Formula & Space group & Case & Theory & Remark & Result \\
\hline
gas-phase dissociative ionization e⁻ + SnHEt2 → SnEt2 + H⁺ + 2 e⁻ & - & - & r²SCAN-D4//ωB97X-D3(BJ) & not checked against measurements & thermochemical threshold energy at 0 K 15.70 eV \\
methylated a-SiO$_{2}$ slab modeling SiOCH, bearing 2.8 Si-CH$_{3}$ groups and 1.4 OH groups per nm² & - & reaction O-H* + Ru(C6H6)(chd) → O-Ru(C6H6)(chd·H)* (Ru(C6H6)(chd) = (benzene)(1,3-cyclohexadiene)ruthenium), A = 1.45 nm² per cell & r²SCAN+rVV10 & this method missed its lab check on barriers; a lower path may exist; one patch of a glass that a learned potential made; the slab may have a lower form & activation barrier (from the adsorbed state) 1.02 eV; transition-state energy (relative to the separated reactants) 0.20 eV \\
IrO(acac) adsorbed on Ir(211) & - & acac: acetylacetonate & RPBE//rev-vdW-DF2 & the same calculation in rev-vdW-DF2 missed its lab check & formation energy (against Ir(s), CH4(g), H2O(g) and H2(g)) 6.65 eV \\
Cu + Bi system (two neutral atoms in free space) & - & lowest-energy spin-unrestricted solution found & scalar-relativistic r²SCAN & spin-contaminated, so the true ground state's may differ & net number of unpaired spins (0.35 Å apart) 2; net number of unpaired spins (0.4 Å apart) 2 \\
amorphous HfO$_{2}$ surface with an OH density of 6.7 nm⁻² & - & reaction Hf(NMe2)4 → HfC8H24N4(H)* (in which the surface's O-H bond parts, with what it took from the surface in brackets; Hf(NMe2)4 = tetrakis(dimethylamido)hafnium) at a full inhibitor layer of trimethoxy(phenyl)silane (bound by SiPh(OMe)3 + H* → SiC8H11O2* + CH4O; 2.5 per nm²), less one molecule per cell,, cell footprint 1.19 nm², gas pressure set to 10 Pa & transition-state theory on HSE06-D3(BJ)//r²SCAN+rVV10 & not checked against measurements; one patch of a glass that a learned potential made; the reference layer relaxed to a lower form; with estimated vibrations & log10 of the rate constant of the reaction from the adsorbed state in s⁻¹ (250 °C) 4.1 \\
InGaZnO$_{4}$ & P2/m, #10 & magnesium dopant on a zinc site, Cs-symmetry configuration with q = 0, row-wise Ga–Zn order & DFT-r2SCAN & - & mean distance from Mg to 4 O neighbours (for the defect's Mg) 1.977 Å; net spin moment 0 μB \\
clean (001) face of TiSi$_{2}$ in the C54 structure & - & surface Ti atom (bonded to H and 8 Si, and to Si of the adsorbate; 0.1 Å above the adsorbate-free surface's top heavy atom; one of 3 alike) beside intact adsorbed Si2H6, coverage 0.64 × 10¹⁴ cm⁻² & r²SCAN+rVV10 & the thin slab distorts; the surface is metastable, as it has a lower form; partly dissociated, with a bond stretched by over 18%; at best metastable, as a reacted form is lower & bond length Ti-H 1.87 Å; shortest bond length Ti-Si 2.63 Å; longest bond length Ti-Si 2.80 Å; bond length Ti-Si (to the adsorbate) 2.90 Å \\
the gas-phase dissociative ionization e⁻ + Ru(CO)4(thf) → Ru(CO)4⁺ + THF + 2 e⁻ & - & thf: tetrahydrofuran & ωB97M-V//ωB97X-D3(BJ) & not checked against measurements & thermochemical threshold energy at 0 K 7.80 eV \\
gaseous W(N2)⁻ & - & quartet, anion of: (dinitrogen)tungsten & ωB97M-V//ωB97X-D3(BJ) & a ground state's spin is unsure; spin-contaminated & electronic energy of the sextet relative to the quartet 0.07 eV \\
polar o-HfO$_{2}$ with 12.5% of the cations replaced by In and 3.12% of the O sites left vacant as compensation & - & σ = 0, Hf$_{28}$In$_{4}$O$_{62}$ SQS (one configuration), monodomain, direction 1 = longest axis, direction 3 = +P defined from the fluorite structure & DFT-r2SCAN & not checked against measurements & piezoelectric constant d33 -1.6 pm/V; piezoelectric constant d31 -4.0 pm/V; piezoelectric constant d32 -1.1 pm/V; piezoelectric constant d15 -2.6 pm/V; piezoelectric constant d24 7.0 pm/V; piezoelectric constant d33,f of a clamped film (along c) -3.01 pm/V \\
the reaction Al(CH2CHCH2)(C2H5)2* → Al(CH2CHCH2)(C2H5)* + C2H5* on Al/Ni-terminated NiAl(110) & - & - & RPBE//rev-vdW-DF2 & this method puts whole depositions too far uphill & reaction energy (each species adsorbed separately) -0.21 eV \\
β-Si$_{3}$N$_{4}$(0001) with 6.0 NH$_{2}$ and 6.0 NH per nm², after replacing 0.7 NH$_{2}$ per nm² by Cl & - & reaction NH2(surface) + 1/2 Cl2(g) → Cl(surface) + 1/2 N2(g) + H2(g), surface area of 1.50 nm² per cell & RPBE//r²SCAN+rVV10 & not checked against measurements & mean reaction energy (from zero up to this coverage) -0.59 eV \\
yttrium-doped Al$_{0.75}$Sc$_{0.25}$N, hexagonal BN-like polymorph with planarity enforced, 16.7% cation-site doping & - & pinned to the wurtzite polymorph's (0001) surface mesh, biaxial in-plane strain of +2%, cation disorder from a single Al$_{28}$Sc$_{12}$Y$_{8}$N$_{48}$ SQS & r²SCAN+rVV10 & - & effective coordination number of N 3.8; mean bond length of N 1.988 Å \\
the reaction PtI2* → PtI* + I* on Si-terminated PtSi(011) (axes b < a < c) & - & - & optB88-vdW//rev-vdW-DF2 & this method puts whole depositions too far uphill & reaction energy (each species adsorbed separately) -0.05 eV \\
an isolated pair of neutral Ar and Br atoms & - & lowest electronic state found, relative to the separate atoms & scalar-relativistic Hartree-Fock & not checked against measurements & interaction energy (1.8 Å apart) 8.201 eV; interaction energy (2 Å apart) 4.386 eV; interaction energy (2.2 Å apart) 2.347 eV; interaction energy (2.4 Å apart) 1.255 eV; interaction energy (2.6 Å apart) 0.667 eV; interaction energy (2.8 Å apart) 0.351 eV \\
clean α-Al$_{2}$O$_{3}$(0001) slab & - & O atom (bonded to C, and to Al of the surface) of intact adsorbed HCOOH, coverage 0.73 × 10¹⁴ cm⁻² & HSE06 ΔSCF on r²SCAN+rVV10 geometries & at best metastable, as a reacted form is lower; less sure, as electrons probably drifted into a level that the hole pulls down & core-level O 1s binding energy (from the vacuum level of the adsorbate-free surface, calibrated to one measured line) 539.66 eV; core-level O 1s binding-energy shift (relative to the substrate's own line) 4.42 eV \\
Cl⁻ formation from gaseous SiF$_{2}$Cl$_{2}$ by electron-induced ion-pair dissociation, leaving SiF$_{2}$Cl⁺ & - & - & PBE0-D3(BJ)//ωB97X-D3(BJ) & not checked against measurements & thermochemical threshold energy at 0 K 9.95 eV \\
bare Si(001)-(2×1) surface, biaxial strain +3.0% & - & reaction Al (second layer) + Si (top layer) → Al (top layer) + Si (second layer) (direct exchange between the top two layers; the two bonded atoms swap places directly, with no adatom or vacancy to help), A = 2.51 nm² per surface cell & r²SCAN+rVV10 & not checked against measurements; a bare dimer is flat rather than buckled in some state; on this stretched face a flat dimer may be lower & reaction energy -0.53 eV \\
gaseous Ga(CH2tBu)Cl2 & - & name: dichloro(neopentyl)gallium & PBE0-D3(BJ)//ωB97X-D3(BJ) & not checked against measurements & adiabatic ionization energy 9.30 eV; adiabatic electron affinity 1.16 eV; anion vertical detachment energy 2.32 eV \\
polar orthorhombic (Pca21) Hf0.5Zr0.5O2 with Ce on 18.8% of the cation sites & - & stress-free, one quasi-random Hf13Zr13Ce6O64 cell, uniform polarization reversal with the polar and spacer layers swapping roles & r²SCAN+rVV10 & this method missed its lab check; real films switch at far lower fields & intrinsic coercive field from the path's steepest slope (forward) 7.0 MV/cm; intrinsic coercive field from the path's steepest slope (backward) 7.2 MV/cm \\
F on O's site in amorphous In-Ga-Zn oxide (In:Ga:Zn = 5:1:3) & - & at an O site originally bonded to Ga at 1.88 Å, In at 2.16 Å, In at 2.18 Å, In at 2.23 Å, Fermi level at the conduction band minimum, against ½F2 and ½O2 & DFT-HSE06 & a learned potential made the glass; not checked against measurements; one site in one model & formation energy (charge +1) -1.31 eV \\
wurtzite AlN & - & hydrogen–hydrogen defect pair ($\mathrm{H_{i}}$–$\mathrm{H_{i}}$), q = -1, S = 1/2, approximately C_3v symmetry & r²SCAN on HSE06 geometries & this charge is never the stable one & net spin on all the Al atoms 0.06 electrons; net spin on all the H atoms 0.49 electrons; net spin on all the N atoms 0.44 electrons \\
amorphous gallium zinc oxide (Ga:Zn = 2:1 in atomic ratio) with interstitial hydrogen & - & averaged over samples & HISS + transition-state theory with r²SCAN prefactors & a learned potential made the glass; the activation energy is too high, to judge by measurements & log10 of the defect's diffusivity in cm²/s (charge +1, at 100 °C) -19.7; log10 of the defect's diffusivity in cm²/s (charge +1, at 200 °C) -15.8; log10 of the defect's diffusivity in cm²/s (charge +1, at 300 °C) -13.2; log10 of the defect's diffusivity in cm²/s (charge +1, at 400 °C) -11.4 \\
otherwise clean Ge(001)-2×1 & - & reaction PH2* → PH* + H* (decomposition of an adsorbed fragment; the group's H moves to a surface Ge atom that is two bonds from its site, and its P atom bonds to a surface Ge atom that is two bonds from its site) at the two atoms of one dimer (Ge-PH2 and Ge-H), 2.56 nm² cell & transition-state theory on r²SCAN+rVV10 & this method missed its lab check on barriers; a bare dimer is flat rather than buckled in some state; a spin crossing wasn't calculated & log10 of the rate constant of crossing the barrier in s⁻¹ (300 °C) 2.7; log10 of the rate constant of crossing the barrier in s⁻¹ (400 °C) 4.2; log10 of the rate constant of crossing the barrier in s⁻¹ (500 °C) 5.3 \\